DFT results

Calculations on an isolated neutral V–Ag atom pair (lowest-lying state found, unrestricted orbitals) with scalar-relativistic PBE0 (remark: unlike r2SCAN's) yield a number of unpaired electrons (n_α − n_β) at r = 0.6 Å of 4.